Ti4Mn3Co (space group Pmmm) by r²SCAN -> mean atoms-in-molecules (AIM) basin volume for Ti 10.4 Å3, mean atoms-in-molecules (AIM) basin volume for Mn 16.9 Å3, mean atoms-in-molecules (AIM) basin volume for Co 17.3 Å3
LaPdPt$_4$ (space group F$\bar{4}$3m) by r²SCAN -> lanthanum electric field gradient (V$_{zz}$) 0.00 ×10²¹ V/m², palladium electric field gradient (V$_{zz}$) 0.00 ×10²¹ V/m²
YbNiIn4 (space group Cmcm) by r²SCAN -> 11 component of the elastic stiffness tensor in Voigt notation 115 GPa, 12 component of the elastic stiffness tensor in Voigt notation 35.5 GPa, 13 component of the elastic stiffness tensor in Voigt notation 57.0 GPa, 22 component of the elastic stiffness tensor in Voigt notation 120 GPa, 23 component of the elastic stiffness tensor in Voigt notation 51.0 GPa, 33 component of the elastic stiffness tensor in Voigt notation 84.5 GPa
ZrRhPdGa (space group I$\bar{4}$m2) by r²SCAN -> unscreened Drude plasma frequency ħω_p 1.76 eV, lowest of the three principal unscreened plasma energies 1.58 eV, lowest plasmon energy 14.22 eV, α$_s$ (opaque sample) 47 %, light transmittance τ$_v$ of a 10 nm layer 17 %, spectral width of the hyperbolic regime 0.00 eV
TlUCl$_6$ (space group C2/m) by r2SCAN+U -> thallium 6s occupation number per atom 2.0, normalized first moment of the occupied Tl 6s projected density of states about the VBM -2.80 eV, thallium 6p occupation number per atom 0.6, uranium 6d occupation number per atom 2.5, uranium 5f occupation number per atom 2.6, normalized first moment of the occupied U 5f projected density of states about the VBM -0.70 eV
KNiPaO4 (space group Imma) by HSE -> calculated E$_g$^dir 4.58 eV, bandgap calculated with spin–orbit coupling (SOC) 4.32 eV
Ba$_4$Cu$_6$F$_{19}$ (space group I23) by r2SCAN+U -> local magnetic moment on Cu 0.68 μB
Eu2CdAs2 (space group Cmc21) by r2SCAN+rVV10 -> europium 5d occupation number per atom 1.6, europium 4f occupation number per atom 6.9, occupied Eu 4f band centre relative to E$_F$ -0.35 eV, cadmium 4d occupation number per atom 9.9, occupied Cd 4d band centre relative to E$_F$ -9.76 eV, arsenic 4s occupation number per atom 1.5
Zr$_4$C$_3$N (space group R$\bar{3}$m) by r²SCAN -> mean atoms-in-molecules (AIM) basin volume for Zr 11.5 Å3, mean atoms-in-molecules (AIM) basin volume for C 14.5 Å3, mean atoms-in-molecules (AIM) basin volume for N 13.5 Å3
Au$_2$Zn$_2$In (space group P4/mbm) by r²SCAN -> imaginary dielectric function ε$_2$ (interband only) at 0.5 eV 152, imaginary dielectric function ε$_2$ (interband only) at 0.75 eV 78, imaginary dielectric function ε$_2$ (interband only) at 1 eV 54, imaginary dielectric function ε$_2$ (interband only) at 1.25 eV 48, imaginary dielectric function ε$_2$ (interband only) at 1.5 eV 38, imaginary dielectric function ε$_2$ (interband only) at 2 eV 20
MnSbS$_2$ (space group R$\bar{3}$m) by r²SCAN -> sulfur 3p occupation number per atom 4.7, occupied S 3p band centre relative to E$_F$ -3.76 eV
CsK$_2$O (space group P$\bar{1}$) by r2SCAN+rVV10 -> shortest K–O bond length 2.61 Å, shortest Cs–O bond length 2.84 Å
Hf$_3$As$_2$ (space group Pnma) by r²SCAN -> bandgap calculated with spin–orbit coupling (SOC) 0.00 eV
Ca$_2$NiRuSi$_2$ (space group P$\bar{4}$m2) by r²SCAN -> wavelength at the reflectance minimum 430 nm, reflectance at the dip 34 %
NbSe$_3$ (space group P2$_1$/m) by r2SCAN+rVV10 -> mean atoms-in-molecules (AIM) basin volume for Nb 12.8 Å3, mean atoms-in-molecules (AIM) basin volume for Se 24.9 Å3
TaRuAu (space group I4mm) by r²SCAN -> calculated E$_g$ 0.00 eV